First-principles data

1. LiZnGaAs2 in P-4m2: r2SCAN+rVV10 mean atomic volume 19.2 Å^3/atom
2. ScZrP2 in I41/amd: r2SCAN mean atomic volume 18.6 Å^3/atom